First-principles data

Formula & Space group & Case & Method & Remark & Result \\
\hline
wurtzite AlN & P6_3mc & substitutional Mg impurity at the Al site, in the growth that favours it most, with chemical potentials relative to the elements of -0.85 eV for Mg and -2.23 eV for Al & r2SCAN with HSE06 band edges & not checked against measurements & defect formation energy of the -1 charge state for E_F at the valence band edge 3.24 eV; formation energy with the Fermi level at midgap 0.44 eV \\
cubic SrTiO3 & Pm-3m & W on Ti's site, in the growth that favours it most, with chemical potentials relative to the elements of 0 eV for W and -3.6 eV for Ti & r2SCAN with HSE06 band edges & not checked against measurements & defect formation energy of the +2 charge state for E_F at the valence band edge -6.01 eV; formation energy with the Fermi level at midgap -2.68 eV \\
4H-SiC & - & substitutional Sc impurity at the C site, on the 2b site with 4 Si neighbours at a mean 1.88 Å, in the growth that favours it most, with chemical potentials relative to the elements of -1.22 eV for Sc and -0.06 eV for C & r2SCAN with HSE06 band edges + a polaron self-interaction correction & not converged with the cell's size; not checked against measurements & defect formation energy of the 0 charge state for E_F at the valence band edge 9.64 eV \\
alpha-Si3N4 & - & substitutional P impurity at the N site, on the 6c site with 3 Si neighbours at a mean 1.73 Å, in the growth that favours it most, with chemical potentials relative to the elements of -0.11 eV for P and -2.04 eV for N & r2SCAN with HSE06 band edges & not converged with the cell's size; an unsure finite-size correction; not checked against measurements & defect formation energy of the -3 charge state for E_F at the valence band edge 19.70 eV; defect formation energy of the -4 charge state for E_F at the valence band edge 25.75 eV \\
sapphire (Al2O3) & - & interstitial Ar atom, in the growth that favours it most, with chemical potentials relative to the elements of 0 eV for Ar & r2SCAN with HSE06 band edges & a lower state may be missing; an unsure finite-size correction; not checked against measurements & defect formation energy of the +3 charge state for E_F at the valence band edge 5.97 eV \\
c-BN & - & substitutional Hf impurity at the B site, in the growth that favours it most, with chemical potentials relative to the elements of -2.24 eV for Hf and -1.04 eV for B & r2SCAN with HSE06 band edges & not converged with the cell's size; not checked against measurements & defect formation energy of the +1 charge state for E_F at the valence band edge 6.44 eV; formation energy with the Fermi level at midgap 9.34 eV \\
monoclinic Ga2O3 & - & substitutional N impurity at the O site, on the 4i site with 3 Ga neighbours at a mean 1.87 Å, in the growth that favours it most, with chemical potentials relative to the elements of -1.03 eV for N and -3.3 eV for O & r2SCAN with HSE06 band edges & not checked against measurements & defect formation energy of the +1 charge state for E_F at the valence band edge 0.69 eV; defect formation energy of the 0 charge state for E_F at the valence band edge 2.08 eV; defect formation energy of the -1 charge state for E_F at the valence band edge 5.12 eV; formation energy with the Fermi level at midgap 2.08 eV \\
2H-WSe2 & - & substitutional Hf impurity at the W site, in the growth that favours it most, with chemical potentials relative to the elements of -2.79 eV for Hf and 0 eV for W & r2SCAN+rVV10 with HSE06 band edges & a lower state may be missing; not checked against measurements & defect formation energy of the 0 charge state for E_F at the valence band edge 1.66 eV \\